Computed values

r²SCAN gives the 193Ir Mössbauer spectrum of Ca3MgIr3 in Cmcm an average isomer shift relative to Ir metal of 1.94 mm/s.
r²SCAN predicts that the 193Ir Mössbauer spectrum of Ir3BiBa4O12 in C2/m has an average isomer shift relative to Ir metal of -0.64 mm/s.
r²SCAN gives the 193Ir Mössbauer spectrum of IrNi2 in Cm an average isomer shift relative to Ir metal of 0.82 mm/s.
r²SCAN gives the 193Ir Mössbauer spectrum of ternary skutterudite Ge3Ir2Se3 in R-3 an average isomer shift relative to Ir metal of -0.21 mm/s.
r²SCAN predicts that the 193Ir Mössbauer spectrum of Ni2Rh2Ir5 in C2/m has an average isomer shift relative to Ir metal of 0.47 mm/s.
r²SCAN predicts that the 193Ir Mössbauer spectrum of Ga3Ir4MnY2 in P-4m2 has an average isomer shift relative to Ir metal of 0.61 mm/s.
r²SCAN gives the 193Ir Mössbauer spectrum of Ir5RhCr6 in Immm an average isomer shift relative to Ir metal of 1.17 mm/s.
r²SCAN predicts that the 193Ir Mössbauer spectrum of GaIrTi in P-62m has an average isomer shift relative to Ir metal of 0.70 mm/s.
r²SCAN predicts that the 193Ir Mössbauer spectrum of Sn3ZnIr4La2 in P-4m2 has an average isomer shift relative to Ir metal of -0.11 mm/s.
r²SCAN predicts that the 193Ir Mössbauer spectrum of ScTaIr2 in Pm has an average isomer shift relative to Ir metal of 1.35 mm/s.
r²SCAN predicts that the 193Ir Mössbauer spectrum of Sn4PdIr3Ba2 in P-4m2 has an average isomer shift relative to Ir metal of 0.13 mm/s.
r²SCAN predicts that the 193Ir Mössbauer spectrum of Ir5RhB4 in C2/m has an average isomer shift relative to Ir metal of -0.06 mm/s.